{"compound": "bare Co(0001) slab", "system": "reaction WCl5 → WCl4* + Cl*, simulation cell cross-section 0.84 nm²", "method": "rev-vdW-DF2//r²SCAN+rVV10", "remark": "r2SCAN+rVV10 missed its lab check on barriers", "transition-state energy relative to the separated reactants [eV]": -3.64}
{"compound": "Ru(CO)3* fragmentation step giving Ru(CO)2* + CO* on an Ru(10-15) slab", "method": "harmonic transition-state theory on optB88-vdW//rev-vdW-DF2", "remark": "the same calculation in rev-vdW-DF2 missed its lab check on barriers", "log10(kf/s⁻¹) at 200 °C": 13.0, "log10(kf/s⁻¹) at 300 °C": 13.0, "log10(kf/s⁻¹) at 400 °C": 13.1, "log10 kb (s⁻¹ per site, unit coverages) at 300 °C": 11.3}
{"compound": "4H-SiC(11-20) with all other sites capped by H", "system": "reaction SiHCl(g) → SiHCl* (addition to dangling bonds; one Si atom bonds to the bare site) at a bare Si atom, H bonded to a neighbouring C, A = 1.07 nm² per cell", "method": "r²SCAN+rVV10", "new Si-Si bond length in the product [angstrom]": 2.37}
{"compound": "amorphous indium gallium zinc oxide with an atomic ratio of In:Ga:Zn = 10:1:1", "system": "O atom (bonded to 4 In; 2.90 Å from the defect) at interstitial H (charge -1; as a hydroxyl; nearest metals In at 2.6 Å, Zn at 2.6 Å, In at 2.7 Å, In at 2.8 Å and Zn at 2.9 Å)", "method": "DFT-r2SCAN", "remark": "not checked against measurements; a learned potential made the glass; it may ionize in a larger cell; metals trap two of the electrons, and in HSE06 such forms are almost never as stable as charge +1; without the cell's charged background, about 0.2 eV higher per unit of positive charge; with the core hole its sign may differ", "initial-state contribution to the O 1s binding energy shift from the average over O atoms in the defect-free film [eV]": -0.22, "initial-state O 1s core-level binding energy shift relative to the same atom in the defect-free structure [eV]": 0.00}